## Na2ThTeO6 [P21]
DFT-r2SCAN results
ρ_calc: 6.21 g/cm³
decomposition energy (negative if stable): 30 meV/atom
atomization energy per atom: 5.06 eV atom⁻¹

## orthorhombic CrIrO4 [Cmmm, no. 65]
r2SCAN+U results
ρ_calc: 8.35 g/cm³
D(EF): 0.361 per eV per atom

## Cs5CoCl4F4 [P4/mmm]
DFT-r2SCAN results
ρ_calc: 4.19 g/cm³
decomposition energy (negative if stable): 2 meV/atom
atomization energy per atom: 3.58 eV atom⁻¹

## orthorhombic Fe2CoAs3 [Cmc2_1, no. 36]
DFT-r2SCAN results
ρ_calc: 7.71 g/cm³
decomposition energy (negative if stable): 95 meV/atom
atomization energy per atom: 3.88 eV atom⁻¹
D(EF): 0.58 per eV per atom